compound	case	theory	remark	result
one Sc atom on a free-standing octahedral (1T) ZrS2 monolayer missing one S atom from its upper face	-	RPBE on r²SCAN+rVV10 geometries	the same calculation in r2SCAN+rVV10 missed its lab check	binding energy (at its deepest site, against the free atom, positive if bound) 4.45 eV; energy relative to an adatom on the pristine sheet (at its deepest site) -0.04 eV
B20 RhSi	-	RPBE	not checked against measurements	ballistic conductance per area (across the (001) plane) 0.101 ×10¹⁵ S/m²; ballistic conductance per area (across the (110) plane) 0.103 ×10¹⁵ S/m²; ballistic conductance per area (across the (111) plane) 0.104 ×10¹⁵ S/m²; ballistic conductance per area (mean over all planes) 0.103 ×10¹⁵ S/m²
the reaction CHCHCHCHC* → CHCHCHC* + CH* on Al/Ir-terminated IrAl(110)	-	RPBE//rev-vdW-DF2	not checked against measurements	reaction energy (each species adsorbed separately) 0.11 eV
extra Cu atom in OSG (SiCOH) in which one quarter of the bridges are CH2	q = +1, mean over supercells	RPA on r²SCAN's orbitals	not checked against measurements; the glass is a bond-switching model; from 1 of 3 cells	change from r2SCAN in the barrier to migrate 10 Å from its lowest site 0.12 eV
amorphous Ga2O3	Ga atom (bonded to 4 O at 1.81 to 1.93 Å) (the lower in coupling of 2 such), quenched, defect-free, sample ID 2	LAK on r²SCAN geometries	such values missed their lab check; a learned potential made the glass; the sign means little, as η is near 1	quadrupole coupling C_Q of ⁷¹Ga -19.8 MHz
methylated a-SiO2 representing SiOCH, with surface densities of 2.8 nm⁻² for Si-CH3 and 1.4 nm⁻² for OH	H2 adsorbed on a full inhibitor layer of (dimethylamino)trimethylsilane (bound by SiMe3(NMe2) + H* → SiC3H9* + C2H7N; 0.7 per nm²), supercell area of 1.45 nm²	r²SCAN+rVV10	this method missed its lab check on layers' densities and losses; one patch of a glass that a learned potential made; the slab may have a lower form	molecular adsorption energy (negative if bound) -0.03 eV
a free-standing (101) film of 10 cation layers cut from polar orthorhombic (Pca21) Hf0.5Zr0.5O2	polar axis c, Hf and Zr in alternate planes, bare	r²SCAN+rVV10	not checked against measurements	polar displacement in the film's middle as a share of the bulk's (along the bulk's direction) 56 %; polar displacement of the cations relative to the anions in the film's middle (in-plane magnitude) 0.169 Å; polar displacement of the cations relative to the anions in the film's middle (toward the positive face) 0.057 Å
the reaction COH* → CO* + H* on N/Ti-terminated TiN(100)	-	rev-vdW-DF2	-	O-H distance in the transition state (breaking bond) 1.25 Å; magnitude of the transition state's imaginary frequency (rigid slab) 1347 cm-1; net Bader charge on the adsorbate in the transition state -0.09 e; zero-point correction to the forward barrier -0.12 eV
short-circuited Ru(0001)/Hf0.5Zr0.5O2(111)/Ru(0001) capacitor with a polar Pca2_1 film	6 cation planes thick, ordered alloy, hcp Ru strained to fit the film, abrupt single-domain model, polarization counted from cubic fluorite, with 1/2 O removed and 1/2 F added for each outermost cation at its top interface, polarized toward the top interface	PBEsol on r²SCAN+rVV10 geometries	not checked against measurements	out-of-plane electric field in the film (negative if it opposes the polarization) 0.6 MV/cm
Si-O bond-breaking reaction between the SiON model cluster Si(NH2)2(OH)-OSiH3 and water in aqueous solution	in neat water with 3 additional explicit waters, associative route	r²SCAN-D4/SMD//B3LYP-D4	this method missed its lab check	Gibbs energy of the reactant complex relative to the separated reactants (25 °C) 6.3 kJ/mol; Gibbs energy of the first transition state relative to the separated reactants (Si-O forms and 2 H transfers, 25 °C) 42.4 kJ/mol; Gibbs energy of the first intermediate relative to the separated reactants (adduct, 25 °C) -16.8 kJ/mol; Gibbs energy of the second transition state relative to the separated reactants (H transfer, 25 °C) -7.3 kJ/mol; Gibbs energy of the second intermediate relative to the separated reactants (adduct, 25 °C) -12.4 kJ/mol; Gibbs energy of the third transition state relative to the separated reactants (Si-O forms and H transfer, 25 °C) 35.7 kJ/mol
a-InGaZnO (In:Ga:Zn = 2:1:2)	Ga atom (bonded to 4 O; to 5 O without the defect; 2.93 Å from the defect) at interstitial H (charge +1; as a hydroxyl; nearest metals In at 2.5 Å, Ga at 2.7 Å, In at 2.7 Å, In at 2.9 Å and Ga at 2.9 Å)	LAK on r²SCAN geometries	such values missed their lab check; a learned potential made the glass	quadrupole coupling C_Q of ⁷¹Ga -22.9 MHz
the gas-phase dissociative electron attachment e⁻ + ZrCl2(OH)2 → ZrCl2(OH) + OH⁻	-	PBE0-D3(BJ)//ωB97X-D3(BJ)	not checked against measurements	thermochemical threshold energy at 0 K 3.67 eV